DFT results

* monoclinic LiGeSbTe₃ [Cc, No. 9]: r2SCAN+rVV10 volume 28 Å³ per atom